Calculated properties

crystal & symmetry & case & method & remark & result \\
\hline
tetragonal AuInTe$_2$ & I$\bar{4}$2m & electrons in the conduction band & r2SCAN + SOC & - & highest power factor over relaxation time (with a coefficient of at least 100 microvolt per K, 300 K) 2.3 ×10¹⁰ W/(m K² s); highest power factor over relaxation time (with a coefficient of at least 100 microvolt per K, 600 K) 18 ×10¹⁰ W/(m K² s) \\
orthorhombic LiMgN & - & hole transport & r2SCAN + SOC & - & highest power factor over relaxation time (300 K) 31 ×10¹⁰ W/(m K² s); highest power factor over relaxation time (600 K) 70 ×10¹⁰ W/(m K² s); highest power factor over relaxation time (900 K) 96 ×10¹⁰ W/(m K² s) \\
monoclinic YZrF$_7$ & P2$_1$ & electrons in the conduction band & HSE06 + SOC & - & highest power factor over relaxation time (300 K) 9.0 ×10¹⁰ W/(m K² s); highest power factor over relaxation time (600 K) 11 ×10¹⁰ W/(m K² s); highest power factor over relaxation time (900 K) 9.9 ×10¹⁰ W/(m K² s) \\
hexagonal SnNb$_3$S$_6$ & P6$_3$22 & hole transport & r2SCAN + SOC & The undoped crystal's own electrons and holes change the coefficient by 10 μV/K or more up to 10²¹ per cm³ at 300 K, up to 10²¹ at 600 K and up to 10²¹ at 900 K, and the second set's often at heavier doping and lower temperature too. Those values hang on the overlap, and on giving electrons and holes the same relaxation time. r2SCAN can close a real gap. HSE06 gives these bands no gap & highest power factor over relaxation time (300 K) 2.1 ×10¹⁰ W/(m K² s); highest power factor over relaxation time (600 K) 7.9 ×10¹⁰ W/(m K² s); highest power factor over relaxation time (900 K) 15 ×10¹⁰ W/(m K² s) \\
beta-SnB$_4$O$_7$ & - & hole transport & HSE06 + SOC & - & highest power factor over relaxation time (300 K) 5.5 ×10¹⁰ W/(m K² s); highest power factor over relaxation time (600 K) 18 ×10¹⁰ W/(m K² s); highest power factor over relaxation time (900 K) 32 ×10¹⁰ W/(m K² s) \\
monoclinic Ag$_2$PdP$_2$O$_7$ & C2/c & electrons in the conduction band & r2SCAN + SOC & - & highest power factor over relaxation time (300 K) 9.3 ×10¹⁰ W/(m K² s); highest power factor over relaxation time (600 K) 15 ×10¹⁰ W/(m K² s); highest power factor over relaxation time (900 K) 16 ×10¹⁰ W/(m K² s) \\
monoclinic CdZnTe$_2$ & Cm & electrons in the conduction band & r2SCAN + SOC & - & highest power factor over relaxation time (with a coefficient of at least 100 microvolt per K, 600 K) 3.5 ×10¹⁰ W/(m K² s); highest power factor over relaxation time (with a coefficient of at least 100 microvolt per K, 900 K) 7.0 ×10¹⁰ W/(m K² s) \\
rhombohedral Zn$_2$SiO$_4$ & R$\bar{3}$ & electrons in the conduction band & r2SCAN + SOC & - & highest power factor over relaxation time (300 K) 2.6 ×10¹⁰ W/(m K² s); highest power factor over relaxation time (600 K) 7.2 ×10¹⁰ W/(m K² s); highest power factor over relaxation time (900 K) 13 ×10¹⁰ W/(m K² s) \\
hexagonal BaCuAs & P$\bar{6}$m2 & hole transport & r2SCAN + SOC & The undoped crystal's own electrons and holes change the coefficient by 10 μV/K or more up to 10¹⁸ per cm³ at 300 K, up to 10¹⁹ at 600 K and up to 10²⁰ at 900 K, and the second set's often at heavier doping and lower temperature too. Those values hang on the gap, and on giving electrons and holes the same relaxation time. r2SCAN usually makes a gap too narrow. HSE06 gives these bands a gap of 0.55 eV & highest power factor over relaxation time (300 K) 5.5 ×10¹⁰ W/(m K² s); highest power factor over relaxation time (600 K) 17 ×10¹⁰ W/(m K² s); highest power factor over relaxation time (900 K) 31 ×10¹⁰ W/(m K² s) \\
kesterite Cu$_2$ZnGeSe$_4$ & - & electrons in the conduction band & r2SCAN + SOC & The undoped crystal's own electrons and holes change the coefficient by 10 μV/K or more up to 10¹⁸ per cm³ at 600 K and up to 10¹⁹ at 900 K, and the second set's often at heavier doping and lower temperature too. Those values hang on the gap, and on giving electrons and holes the same relaxation time. r2SCAN usually makes a gap too narrow. HSE06 gives these bands a gap of 0.99 eV & highest power factor over relaxation time (300 K) 4.2 ×10¹⁰ W/(m K² s); highest power factor over relaxation time (600 K) 13 ×10¹⁰ W/(m K² s); highest power factor over relaxation time (900 K) 24 ×10¹⁰ W/(m K² s) \\
orthorhombic CuInZrSeS$_2$ & Cmcm & electrons in the conduction band & r2SCAN + SOC & The undoped crystal's own electrons and holes change the coefficient by 10 μV/K or more up to 10¹⁸ per cm³ at 600 K and up to 10¹⁹ at 900 K, and the second set's often at heavier doping and lower temperature too. Those values hang on the gap, and on giving electrons and holes the same relaxation time. r2SCAN usually makes a gap too narrow. HSE06 gives these bands a gap of 1.06 eV & highest power factor over relaxation time (300 K) 18 ×10¹⁰ W/(m K² s); highest power factor over relaxation time (600 K) 42 ×10¹⁰ W/(m K² s); highest power factor over relaxation time (900 K) 59 ×10¹⁰ W/(m K² s) \\
hexagonal CsMgI$_3$ & P6$_3$/mmc & hole transport & r2SCAN + SOC & - & highest power factor over relaxation time (300 K) 9.9 ×10¹⁰ W/(m K² s); highest power factor over relaxation time (600 K) 27 ×10¹⁰ W/(m K² s); highest power factor over relaxation time (900 K) 35 ×10¹⁰ W/(m K² s) \\